DFT (PBEsol) predicts that cubic TiPtCu4 [No. 216] has a wavenumber of the lowest-lying optical phonon at the Brillouin zone centre (negative if imaginary) of 78.54 cm-1.

r2SCAN meta-GGA predicts that rhombohedral MgPb3S3Se [No. 160] has a wavenumber of the lowest-lying optical phonon at the Brillouin zone centre (negative if imaginary) of 37.40 cm-1.

r2SCAN meta-GGA predicts that triclinic NaAgHgGeSSe3 [No. 1] (-1% biaxial strain in the (010) plane) has a wavenumber of the lowest-lying optical phonon at the Brillouin zone centre (negative if imaginary) of 24.67 cm-1.

HSE06 hybrid DFT gives tetragonal Ru2Al3 [No. 139] (-3% biaxial strain in the (110) plane) a wavenumber of the lowest-lying optical phonon at the Brillouin zone centre (negative if imaginary) of 144.4 cm-1.

DFT (PBEsol) predicts that orthorhombic Ti3MoIr2 [No. 65] has a wavenumber of the lowest-lying optical phonon at the Brillouin zone centre (negative if imaginary) of 112.2 cm-1, a λ of 0.291 and an electronic MFP λe (T = 300 K) of 11.41 nm.

PET-OMat-S (machine-learned potential) gives cubic AuPbSb [No. 216] a wavenumber of the lowest-lying optical phonon at the Brillouin zone centre (negative if imaginary) of 57.00 cm-1.

r2SCAN meta-GGA predicts that rhombohedral ordered Ga0.4Al0.6As [No. 160] has a wavenumber of the lowest-lying optical phonon at the Brillouin zone centre (negative if imaginary) of 50.63 cm-1, an average lattice thermal conductivity at 300 K of 39.85 W/m-K, a κL (⊥ c, 300 K) of 46.41 W/m-K and an average lattice thermal conductivity of the isotopically pure crystal at 300 K of 40.33 W/m-K.

PET-MAD-S 1.6+D3(BJ) (machine-learned potential) gives Na2LiBi [P63/mmc] a wavenumber of the lowest-lying optical phonon at the Brillouin zone centre (negative if imaginary) of 42.41 cm-1.